First-principles data

| Crystal | Space group | System | Theory | Remark | Result |
|---|---|---|---|---|---|
| PtPdAgB | R3m | neutral Pd-on-Ag antisite, 28-atom cell | DFT-HSE06 | - | average DOS within approximately ±0.4 eV of the Fermi level 0.216 states/eV per atom |
| Mg5ZnGa6 | Immm | (001) surface, 19.0 Å film | N12 | doubtful: it includes the strain energy of another functional's geometry | E_surf 0.87 J/m^2 |